Calculated properties

the reaction Co(CH2CHCH2)(CO)3* → Co(CH2CHCH)(CO)3* + H* on Si-terminated CoSi2(111) precovered with 6.1 I per nm², 1.49 nm² cell by r2SCAN+rVV10//rev-vdW-DF2 (remark: the same calculation in rev-vdW-DF2 missed its lab check on clean surfaces' barriers; the barrier may be far too high, as the path may not begin at the reactant's lowest pose; the layer rearranges into a higher form than its reference, and a lower one may exist; the search may have missed a lower arrangement of the layer) => activation barrier from the adsorbed reactant 1.14 eV, energy of the transition state relative to the gas-phase reactant 0.63 eV
thermal ALD of Cu on Cu(111) from [Cu(Me-amd)]2, then AlH3(N(CH3)3), doses: 10 Pa for 2 s then 100 Pa for 10 s, with 5 s purges, Me-amd: N,N'-dimethylacetamidinate by a mean-field microkinetic model on RPBE//rev-vdW-DF2 (worse than guessing on published processes) (remark: this model missed its lab check; the precursor already loosens a ligand as it lands; the model has no sink for the precursor's carbon, so any that stays limits growth; the cycles deposit an excess of the co-reactant's metal, with solid Cu9Al4 favoured; the co-reactant alone keeps depositing its own metal) => net Cu growth per cycle (100 °C) 0.00 atoms/nm², net Cu growth per cycle (200 °C) 0.00 atoms/nm², net Cu growth per cycle (300 °C) 0.00 atoms/nm², net Cu growth per cycle (400 °C) 0.12 atoms/nm²
c-boron nitride, point defect H_N, neutral, H relaxed off the site by HSE06 (remark: from a small supercell, whose images affect the defect strongly) => distance from H to B (the nearest B among the neighbors of H and of its starting site) 1.11 Å, distance from H to B (the 2nd to 4th nearest B among the neighbors of H and of its starting site) 1.95 Å
amorphous In-Ga-Zn-O (In:Ga:Zn = 3:1:1), O atom (bonded to 2 In and 1 Ga; 3.08 Å from the defect) at an O vacancy with one H 2.9 Å away (charge -1; as H on metal; the missing O was bonded to 2 In, 1 Ga and 1 Zn; the metals nearest to the vacant site are Ga at 1.4 Å, In at 2.0 Å, In at 2.2 Å, Zn at 2.4 Å and Ga at 3.2 Å) by LAK on r2SCAN geometries (remark: such values missed their lab check; a learned potential made the glass; the structure isn't a minimum in HSE06; it may ionize in a larger cell; metals trap two of the electrons, and in HSE06 such forms are almost never as stable as charge +1) => quadrupole coupling C_Q of ¹⁷O 4.91 MHz